Simulation summary

harmonic transition-state theory on r2SCAN+rVV10//rev-vdW-DF2 predicts that the reaction of surface-bound HfF4 with one hydrogen adatom to yield HfF3 and HF, both adsorbed, on the Si-terminated (210) face of HfSi (b axis shortest, a axis longest) (remark: the same calculation in rev-vdW-DF2 missed its lab check on barriers) has a log10 of the forward reaction rate per site in s⁻¹ at unit coverages and 200 °C of -11.2, a log10 of the forward reaction rate per site in s⁻¹ at unit coverages and 300 °C of -6.6, a log10 of the forward reaction rate per site in s⁻¹ at unit coverages and 400 °C of -3.5 and a log10 of the reverse reaction rate per site in s⁻¹ at unit coverages and 300 °C of 9.3.

harmonic transition-state theory on optB88-vdW//rev-vdW-DF2 predicts that AlCl3* dissociation to AlCl2* + Cl* on the (100) face of Al-terminated RuAl carrying 2.5 acetylacetonate per nm² (1.61 nm² cell, acac: acetylacetonate) (remark: the same calculation in rev-vdW-DF2 missed its lab check on clean surfaces' barriers; the saddle has no imaginary mode on a rigid slab; may be too fast, as any rise to the separated fragments isn't counted) has a log10 of the rate constant of the forward reaction in s⁻¹ at 200 °C of 4.3, a log10 of the rate constant of the forward reaction in s⁻¹ at 300 °C of 5.8 and a log10 of the rate constant of the forward reaction in s⁻¹ at 400 °C of 6.8.

harmonic transition-state theory on RPBE//rev-vdW-DF2 predicts that the reaction Si2H6* → 2 SiH3* on Co/Si-terminated CoSi(100) precovered with 1.3 iPr-amd per nm² (1.56 nm² cell, iPr-amd: N,N'-diisopropylacetamidinate) (remark: it may split as it lands; the barrier may be too high, as the path starts above the reactants' lowest state) has a log10 of the rate constant of the forward reaction in s⁻¹ at 200 °C of 0.7, a log10 of the rate constant of the forward reaction in s⁻¹ at 300 °C of 2.8 and a log10 of the rate constant of the forward reaction in s⁻¹ at 400 °C of 4.3.

harmonic transition-state theory on RPBE//rev-vdW-DF2 gives the reaction Ru(C6H6)(chd)* + O* → Ru(C6H6)* + cyclo[CH(O)CH2CH2CHCHCH]* on Ru(10-15) precovered with 5.9 O per nm² (1.69 nm² cell, chd: 1,3-cyclohexadiene) (remark: the layer rearranges into a higher form than its reference, and a lower one may exist; an adsorbate's ring lies on the surface, and has nearly left its metal; the barrier may be far too high, as the path may not begin at the reactant's lowest pose; the search may have missed a lower arrangement of the layer; the barrier may be too low, as DFT didn't follow the whole path; a lower path may have been missed; DFT didn't follow the whole path; may be too fast, as any rise to the separated fragments isn't counted) a log10 of the forward reaction rate per site in s⁻¹ at unit coverages and 200 °C of -7.2, a log10 of the forward reaction rate per site in s⁻¹ at unit coverages and 300 °C of -3.8 and a log10 of the forward reaction rate per site in s⁻¹ at unit coverages and 400 °C of -1.4.